DFT results

harmonic transition-state theory on optB88-vdW//rev-vdW-DF2 gives MoOCl$_4$(ads) → MoOCl$_3$(ads) + Cl(ads) on hexagonal MoSi$_2$(10-11) (Si termination) (remark: the same calculation in rev-vdW-DF2 missed its lab check on barriers; it probably has a faster way to split) a log10 of the forward rate constant in s⁻¹ at 200 °C of 11.5, a log10 of the forward rate constant in s⁻¹ at 300 °C of 11.7, a log10 of the forward rate constant in s⁻¹ at 400 °C of 11.9, a log10 of the reverse rate constant in s⁻¹ at 300 °C, per site at unit coverages of 3.7 and a log10 γ at 300 °C, γ = reaction probability per gas-surface collision of 0.0.
harmonic transition-state theory on r2SCAN+rVV10//rev-vdW-DF2 predicts that scission of surface-bound CHCHCHCHCH into surface-bound CHCHCH and C$_2$H$_2$ on the Al/Rh termination of RhAl(110) (remark: the same calculation in rev-vdW-DF2 missed its lab check on barriers) has a log10 of the forward rate constant in s⁻¹ at 200 °C of 3.8, a log10 of the forward rate constant in s⁻¹ at 300 °C of 5.5, a log10 of the forward rate constant in s⁻¹ at 400 °C of 6.7 and a log10 of the reverse rate constant in s⁻¹ at 300 °C, per site at unit coverages of 3.8.
harmonic transition-state theory on optB88-vdW//rev-vdW-DF2 gives CH$_2$* → CH* + H* on the Si-terminated tetragonal WSi$_2$(112) surface (remark: the same calculation in rev-vdW-DF2 missed its lab check on barriers; the surface itself rearranges) a log10 of the forward rate constant in s⁻¹ at 200 °C of 6.1, a log10 of the forward rate constant in s⁻¹ at 300 °C of 7.3, a log10 of the forward rate constant in s⁻¹ at 400 °C of 8.2 and a log10 of the reverse rate constant in s⁻¹ at 300 °C, per site at unit coverages of 3.3.
harmonic transition-state theory on RPBE//rev-vdW-DF2 gives the reaction SiH* → H* + Si* on Si-terminated ZrSi2(021) (axes c < a < b) a log10 of the forward rate constant in s⁻¹ at 200 °C of 8.1, a log10 of the forward rate constant in s⁻¹ at 300 °C of 8.9, a log10 of the forward rate constant in s⁻¹ at 400 °C of 9.6 and a log10 of the reverse rate constant in s⁻¹ at 300 °C, per site at unit coverages of 7.3.
harmonic transition-state theory on RPBE//rev-vdW-DF2 predicts that AlHCl_ads → AlCl_ads + H_ads on aluminum-terminated RuAl(100) has a log10 of the forward rate constant in s⁻¹ at 200 °C of 4.0, a log10 of the forward rate constant in s⁻¹ at 300 °C of 5.6, a log10 of the forward rate constant in s⁻¹ at 400 °C of 6.7 and a log10 of the reverse rate constant in s⁻¹ at 300 °C, per site at unit coverages of 9.6.
harmonic transition-state theory on RPBE//rev-vdW-DF2 gives the reaction SiHN(C(CH3)(NCH3))(CH3)* → Me-amd* + SiH* on Ni(111) (Me-amd: N,N'-dimethylacetamidinate) a log10 of the forward rate constant in s⁻¹ at 200 °C of 11.0, a log10 of the forward rate constant in s⁻¹ at 300 °C of 11.3, a log10 of the forward rate constant in s⁻¹ at 400 °C of 11.6 and a log10 of the reverse rate constant in s⁻¹ at 300 °C, per site at unit coverages of 10.5.
harmonic transition-state theory on optB88-vdW//rev-vdW-DF2 gives CHNH(ads) → HCN(ads) + H(ads) on the Ru(0001) surface (remark: the same calculation in rev-vdW-DF2 missed its lab check on barriers) a log10 of the forward rate constant in s⁻¹ at 200 °C of 1.4, a log10 of the forward rate constant in s⁻¹ at 300 °C of 3.5, a log10 of the forward rate constant in s⁻¹ at 400 °C of 5.0 and a log10 of the reverse rate constant in s⁻¹ at 300 °C, per site at unit coverages of 2.1.
harmonic transition-state theory on optB88-vdW//rev-vdW-DF2 predicts that the step in which adsorbed CCCH$_2$O and adsorbed O react to give adsorbed CCCHO and adsorbed OH on Cu(111) (remark: the same calculation in rev-vdW-DF2 missed its lab check on barriers) has a base-10 logarithm of the per-site forward rate constant in s⁻¹ at 200 °C and unit coverages of 5.4, a base-10 logarithm of the per-site forward rate constant in s⁻¹ at 300 °C and unit coverages of 6.7, a base-10 logarithm of the per-site forward rate constant in s⁻¹ at 400 °C and unit coverages of 7.6 and a log10 of the reverse rate constant in s⁻¹ at 300 °C, per site at unit coverages of 2.0.
harmonic transition-state theory on r2SCAN+rVV10//rev-vdW-DF2 gives the elementary step TiNI* → TiI* + N* over the TiN(100) facet terminated by both nitrogen and titanium (remark: the same calculation in rev-vdW-DF2 missed its lab check on barriers) a log10 of the forward rate constant in s⁻¹ at 200 °C of -22.9, a log10 of the forward rate constant in s⁻¹ at 300 °C of -16.8, a log10 of the forward rate constant in s⁻¹ at 400 °C of -12.5 and a log10 of the reverse rate constant in s⁻¹ at 300 °C, per site at unit coverages of 10.7.
harmonic transition-state theory on RPBE//rev-vdW-DF2 predicts that SiFI3* → SiFI2* + I* on Ru/Si-terminated RuSi(110) with the CsCl structure (remark: the saddle is mainly another motion than the bond's breaking; the reactant is unbound in this method, so this means little) has a log10 of the forward rate constant in s⁻¹ at 200 °C of 10.8, a log10 of the forward rate constant in s⁻¹ at 300 °C of 11.1 and a log10 of the forward rate constant in s⁻¹ at 400 °C of 11.3.
harmonic transition-state theory on optB88-vdW//rev-vdW-DF2 predicts that the reaction SiHCl3* → SiHCl2* + Cl* on W(110) (remark: the same calculation in rev-vdW-DF2 missed its lab check on barriers; it probably has a faster way to split; the saddle is mainly another motion than the bond's breaking) has a log10 of the forward rate constant in s⁻¹ at 200 °C of 11.2, a log10 of the forward rate constant in s⁻¹ at 300 °C of 11.4, a log10 of the forward rate constant in s⁻¹ at 400 °C of 11.5, a log10 of the reverse rate constant in s⁻¹ at 300 °C, per site at unit coverages of -11.4 and a log10 γ at 300 °C, γ = reaction probability per gas-surface collision of -0.3.
harmonic transition-state theory on rev-vdW-DF2 predicts that the reaction Ni(tmeda)Cl* → NiCl* + tmeda* on Al/Ni-terminated NiAl(110) (tmeda: tetramethylethylenediamine) (remark: this method missed its lab check on barriers) has a log10 of the forward rate constant in s⁻¹ at 200 °C of 7.2, a log10 of the forward rate constant in s⁻¹ at 300 °C of 8.3, a log10 of the forward rate constant in s⁻¹ at 400 °C of 9.1 and a log10 of the reverse rate constant in s⁻¹ at 300 °C, per site at unit coverages of 10.1.
harmonic transition-state theory on r2SCAN+rVV10//rev-vdW-DF2 predicts that Mo(acac)3* decomposition to Mo(acac)2* and acac* over Mo(110) (acac: acetylacetonate) (remark: the same calculation in rev-vdW-DF2 missed its lab check on barriers; the barrier may be too low, as DFT didn't follow the whole path; an earlier saddle may be higher) has a log10 of the forward rate constant in s⁻¹ at 200 °C of -0.5, a log10 of the forward rate constant in s⁻¹ at 300 °C of 1.9, a log10 of the forward rate constant in s⁻¹ at 400 °C of 3.6, a log10 of the reverse rate constant in s⁻¹ at 300 °C, per site at unit coverages of -7.7 and a log10 γ at 300 °C, γ = reaction probability per gas-surface collision of 0.0.
harmonic transition-state theory on RPBE//rev-vdW-DF2 gives SiBrI_ads → SiI_ads + Br_ads on silicon-terminated TaSi$_2$(10-12) a log10 of the forward rate constant in s⁻¹ at 200 °C of 10.3, a log10 of the forward rate constant in s⁻¹ at 300 °C of 10.7, a log10 of the forward rate constant in s⁻¹ at 400 °C of 11.0 and a log10 of the reverse rate constant in s⁻¹ at 300 °C, per site at unit coverages of 4.5.
harmonic transition-state theory on r2SCAN+rVV10//rev-vdW-DF2 gives the CH$_3$OH* fragmentation step giving CH$_3$* + OH* on an Rh(211) slab (remark: the same calculation in rev-vdW-DF2 missed its lab check on barriers; a lower path, on which other bonds change too, may exist; the slab's lower magnetic state isn't used) a log10 of the forward rate constant in s⁻¹ at 200 °C of -1.6, a log10 of the forward rate constant in s⁻¹ at 300 °C of 0.9, a log10 of the forward rate constant in s⁻¹ at 400 °C of 2.7, a log10 of the reverse rate constant in s⁻¹ at 300 °C, per site at unit coverages of -8.8 and a log10 γ at 300 °C, γ = reaction probability per gas-surface collision of -6.8.
harmonic transition-state theory on RPBE//rev-vdW-DF2 gives SiHCl_ads → SiH_ads + Cl_ads on silicon-terminated NiSi$_2$(111) a log10 of the forward rate constant in s⁻¹ at 200 °C of 8.6, a log10 of the forward rate constant in s⁻¹ at 300 °C of 9.3, a log10 of the forward rate constant in s⁻¹ at 400 °C of 9.8 and a log10 of the reverse rate constant in s⁻¹ at 300 °C, per site at unit coverages of 7.3.